Computed values

At the r2SCAN-L level, orthorhombic RbAu2PTe4 [I222, no. 23] shows an enthalpy of formation of -0.26 eV atom⁻¹. At the GGA-PBEsol level, monoclinic Ag6Si [C2/m, no. 12] shows an enthalpy of formation of 0.05 eV atom⁻¹. According to MS-B86bl, rhombohedral PbB2HfO6 [R-3, no. 148] has an enthalpy of formation of -2.43 eV atom⁻¹. According to GGA-PBEsol, cubic HfPdCuIn [F-43m, no. 216] has an enthalpy of formation of -0.47 eV atom⁻¹. According to r²SCAN, monoclinic Cs2PbZn2O4 [C2/m, no. 12] has an enthalpy of formation of -1.36 eV atom⁻¹. At the r2SCAN+rVV10 level, LaAlGe [I41md] shows an enthalpy of formation of -0.82 eV atom⁻¹. At the MACE-MPA-0 (machine-learned potential) level, ZnPd5As [P4/mmm] shows an enthalpy of formation of -0.41 eV atom⁻¹. According to PET-MAD-S 1.6 (machine-learned potential), Zr3InC [Pm-3m] has an enthalpy of formation of -0.70 eV atom⁻¹. At the optB86b-vdW level, tetragonal KAgC2 [P4/mmm, no. 123] shows an enthalpy of formation of 0.34 eV atom⁻¹. According to rVV10, ScGe2BiSe5 [P3m1] has an enthalpy of formation of -0.64 eV atom⁻¹. At the AM05 level, tetragonal TaAg [P4/mmm, no. 123] shows an enthalpy of formation of 0.33 eV atom⁻¹. According to GGA-PBEsol, cubic LaYIrPd [F-43m, no. 216] has an enthalpy of formation of -0.71 eV atom⁻¹. According to r2SCAN+D3(BJ), In3Se2S2 [C2/m] has an enthalpy of formation of -0.72 eV atom⁻¹. According to GGA-PBEsol, orthorhombic Pd3S [Cmcm, no. 63] has an enthalpy of formation of -0.27 eV atom⁻¹. According to rVV10, Cd4Cl3FAt4 [I-42m] has an enthalpy of formation of -0.86 eV atom⁻¹. At the SevenNet-l3i5 (machine-learned potential) level, Pt2CuAl [P4/mmm] shows an enthalpy of formation of -0.72 eV atom⁻¹. At the r²SCAN level, tetragonal Li2Mg2AsP [P-4m2, no. 115] (1/1 SL) shows an enthalpy of formation of -0.91 eV atom⁻¹. At the r2SCAN+SOC level, GaAl4AsSb4 [R3m] (remark: doubtful: it includes the strain energy of another functional's geometry) shows an enthalpy of formation of -0.29 eV atom⁻¹. According to r2SCAN+rVV10, tetragonal K2CaCdBi2 [P-4m2, no. 115] (remark: doubtful: it includes the strain energy of another functional's geometry) has an enthalpy of formation of -0.68 eV atom⁻¹. At the LDA level, tetragonal Ga4AlP4As [I-4m2, no. 119] shows an enthalpy of formation of -0.44 eV atom⁻¹. According to PET-MAD-S 1.6 (machine-learned potential), tetragonal Zr2AgSi [P4/mmm, no. 123] has an enthalpy of formation of -0.34 eV atom⁻¹. According to WC, HfTa3C4 [Pm-3m] (remark: doubtful: it includes the strain energy of another functional's geometry) has an enthalpy of formation of -0.84 eV atom⁻¹. At the WC level, SrAg2Al2 [I4/mmm] shows an enthalpy of formation of -0.29 eV atom⁻¹. At the HSE level, PbSi5 [C2/m] shows an enthalpy of formation of 0.19 eV atom⁻¹. At the WC level, rhombohedral Sb3Al2PAs4 [R3m, no. 160] (remark: doubtful: it includes the strain energy of another functional's geometry) shows an enthalpy of formation of 0.05 eV atom⁻¹. At the PET-OMAD-S (machine-learned potential) level, monoclinic ZrWGe2Si2 [C2/m, no. 12] shows an enthalpy of formation of -0.31 eV atom⁻¹. At the MS2 level, tetragonal YHfZr2N [P4/mmm, no. 123] (remark: doubtful: it includes the strain energy of another functional's geometry) shows an enthalpy of formation of -0.62 eV atom⁻¹. At the r²SCAN level, Ag4SeS3 [Pm] shows an enthalpy of formation of -0.06 eV atom⁻¹. According to GGA-PBEsol, GeSi5 [P3m1] has an enthalpy of formation of 0.01 eV atom⁻¹. At the r²SCAN level, Na3MnH6 [R-3] shows an enthalpy of formation of -0.20 eV atom⁻¹. According to WC, cubic Ba2FeAgO6 [Fm-3m, no. 225] (remark: not the ground state) has an enthalpy of formation of -1.72 eV atom⁻¹. According to PBEsol+D3(BJ), In5As3S3 [Pmm2] (remark: doubtful: it includes the strain energy of another functional's geometry) has an enthalpy of formation of -0.33 eV atom⁻¹.